DFT results

formula  symmetry  system  theory  remark  result
ordered Ge₁.₅Si₁.₅N₄  C2  indium substituting for silicon (site 2 of 2), 1 in 6  HSE06+D3(BJ)  -  calculated largest energy gap near the Fermi level 2.554 eV; calculated energy of the lowest unoccupied state relative to the highest occupied state 1.145 eV; total spin magnetic moment of the cell 1 Bohr magnetons; largest local spin magnetic moment μ_spin 0.500 Bohr magnetons
NbWS₃Se  -  neutral tungsten vacancy in a sheet, 36-atom cell, from the pure elements  DFT (LDA)  doubtful: it includes the strain energy of another functional's geometry  energy of formation 5.5 eV
ScTi₃N₄  Pm-3m  -  PET-OMat-S (machine-learned potential)  -  ΔE_f -1.8 eV atom⁻¹
SnSiO4  Cmmm  (010) surface, 6.4 Å film  HSE06@PBE  -  ionization potential 8.9 eV
TiCu  -  (11-20) film, about 8 Å thick, with Nb for the outermost Ti  DFT-PBE  -  E_vac − E_F 3.7 eV
Ga2S2Se  Cc  (010) surface, 6.6 Å film  HSE06@PBE  -  calculated energy band gap 2.9 eV
Hf4Si3GeO16  P-43m  -  DFT-PBE  -  atomic volume 24 Å3/atom
ordered In₀.₅Ga₀.₅Te  I222  -  DFT-PBEsol  -  average bond length from Ga to its 4 closest atoms 3.012 Å